## Cl2 O2 Os1, I atom occupying a Cl lattice site (I_Cl) in a sheet, 1 in 8
PBEsol results
remark: doubtful
M_tot per cell: 1.814 μB
maximum local spin moment: 0.329 μB

## Al6 As1 P1 Sb4 (P1), neutral P self-interstitial (P_i), 48-atom cell
r2SCAN results
M_tot per cell: 1 μB
maximum local spin moment: 0.312 μB

## ordered Cd0.6Zn0.4S0.4Se0.6 (Cm), As atom occupying a Se lattice site (As_Se) (next to 1 Cd and 3 Zn), 1 in 9
LDA results
remark: doubtful
M_tot per cell: 0.000 μB
maximum local spin moment: 0.000 μB

## Cl5 Cs2 Ir1 O1 (Cmcm), N atom occupying an O lattice site (N_O), 1 in 4
r2SCAN+rVV10 results
M_tot per cell: 7 μB
maximum local spin moment: 0.839 μB

## monoclinic WO3 (P2_1/c), Sc atom occupying a W lattice site (Sc_W) (site 1 of 2), 1 in 8
AM05 results
remark: doubtful
M_tot per cell: 0.002 μB
maximum local spin moment: 0.001 μB

## Ag1 Al1 Se4 Si1 (I-4), Mn atom occupying an Ag lattice site (Mn_Ag), 1 in 5
r2SCAN results
M_tot per cell: 4 μB
maximum local spin moment: 3.987 μB

## Al1 Na1 P2 S6 (Fdd2), As atom occupying a S lattice site (As_S) (site 2 of 3), 1 in 24
LDA results
M_tot per cell: 1 μB
maximum local spin moment: 0.755 μB

## Cr1 Cu1 S3 Sr1 (P2_1/m), F atom occupying a S lattice site (F_S) (next to 3 Cr), 8.33% F
PBEsol results
M_tot per cell: 12.96 μB
maximum local spin moment: 2.944 μB

## Al1 Co1 Mn2 (F-43m), Sb atom occupying an Al lattice site (Sb_Al), 1 in 8
MS0 results
M_tot per cell: 66 μB
maximum local spin moment: 3.621 μB

## Co1 O6 Sb2 (P-31m), neutral Sb vacancy (V_Sb), 27-atom cell
revTPSS results
remark: not the ground state
M_tot per cell: 10 μB
maximum local spin moment: 2.343 μB

## RbCl (R3m), S substituting for Cl (site 2 of 2), 1 in 14
r2SCAN results
M_tot per cell: 1 μB

## 2H delafossite AgAlO2, Fe atom occupying an Al lattice site (Fe_Al), 1 in 8
r2SCAN results
M_tot per cell: 5 μB
maximum local spin moment: 4.039 μB

## O3 Sn1 Sr1 (P2_1/m), neutral Sr vacancy (V_Sr), 30-atom cell
LDA results
M_tot per cell: 2 μB
maximum local spin moment: 0.409 μB

## calcite-type YbBO3, Si atom occupying a B lattice site (Si_B), 1 in 8
PBEsol results
remark: 4f levels left out; 4f moments left out
M_tot per cell: 1 μB
maximum local spin moment: 0.251 μB

## Al1 Ca1 F6 In1 (P312), La atom occupying a Ca lattice site (La_Ca), 1 in 6
r2SCAN results
M_tot per cell: 1 μB
maximum local spin moment: 0.108 μB

## YCd2BiO6 (R3), neutral H interstitial, 30-atom cell
vdW-DF2 results
M_tot per cell: 0.914 μB
maximum local spin moment: 0.156 μB

## vacancy-ordered double perovskite Rb2ZrCl6, neutral Cl self-interstitial (Cl_i), 36-atom cell
PBEsol results
M_tot per cell: 1 μB
maximum local spin moment: 0.341 μB

## MgH6Cu3O6Cl2 (P-3m1), neutral Li interstitial, 36-atom cell
PBEsol results
M_tot per cell: 5 μB
maximum local spin moment: 0.610 μB

## LiZrMn2Se6 (P-3m1), neutral Se vacancy (next to 3 Zr), 30-atom cell
r2SCAN results
remark: doubtful
M_tot per cell: 21.95 μB

## Al3 Np1 (Pm-3m), La atom occupying a Np lattice site (La_Np), 1 in 8
HSE06 results
M_tot per cell: 4 μB
maximum local spin moment: 3.839 μB

## Ga5 In1 Se5 Te1, neutral Ga vacancy (V_Ga) (site 4 of 5) in a sheet, 36-atom cell
r2SCAN+rVV10 results
M_tot per cell: 1 μB
maximum local spin moment: 0.170 μB

## N8 Nb1 O4 Si7 (P1), far pair
BEEF-vdW results
M_tot per cell: 2 μB
maximum local spin moment: 0.733 μB

## Mg3 Mo1 O6 (R3), Li atom occupying a Mg lattice site (Li_Mg) (site 1 of 3), 1 in 21
MS-B86bl results
M_tot per cell: 1 μB
maximum local spin moment: 0.176 μB

## ordered In0.375Al0.625P (R3m), neutral P vacancy (V_P) (site 3 of 8), 48-atom cell
r2SCAN+D3(BJ) results
remark: doubtful
M_tot per cell: 1 μB

## ordered Zr0.25Ti0.75O2 (P-4m2), neutral Ti self-interstitial (Ti_i), 48-atom cell
r2SCAN+D3(BJ)-ATM results
remark: doubtful: the moment doesn't fit the electron count, so bands are partly filled on this k-mesh
M_tot per cell: 0.694 μB
maximum local spin moment: 0.249 μB

## Nb1 O5 V1 (Pnma), Ir atom occupying a Nb lattice site (Ir_Nb), 1 in 4
r2SCAN+D3(BJ) results
M_tot per cell: 2 μB
maximum local spin moment: 0.843 μB

## GaAl5P5As (P3m1), Ge substituting for Al (site 4 of 5), 1 in 20
BEEF-vdW results
remark: doubtful: the moment doesn't fit the electron count, so bands are partly filled on this k-mesh
M_tot per cell: 0.778 μB
maximum local spin moment: 0.105 μB

## CdZn3S2Te2 (P3m1), As substituting for Te (site 1 of 2), 1 in 8
r2SCAN+D4 results
remark: doubtful: the moment doesn't fit the electron count, so bands are partly filled on this k-mesh
M_tot per cell: 0.556 μB
maximum local spin moment: 0.092 μB

## Br4 Os1 (Cmmm), Sb atom occupying an Os lattice site (Sb_Os), 1 in 6
LDA results
remark: doubtful: the moment doesn't fit the electron count, so bands are partly filled on this k-mesh
M_tot per cell: 2.703 μB
maximum local spin moment: 1.114 μB

## Ag1 Cs1 F6 Zr1 (P312), neutral Cs vacancy (V_Cs), 54-atom cell
LDA results
M_tot per cell: 1 μB
maximum local spin moment: 0.124 μB

## beta-TeO3, P atom occupying a Te lattice site (P_Te), 1 in 8
LDA results
M_tot per cell: 1 μB
maximum local spin moment: 0.097 μB

## Al4 In2 P3 Sb3 (P3m1), Cd atom occupying an In lattice site (Cd_In) (next to 3 P and 1 Sb), 1 in 8
HSE06 results
remark: doubtful
M_tot per cell: 0.000 μB
maximum local spin moment: 0.000 μB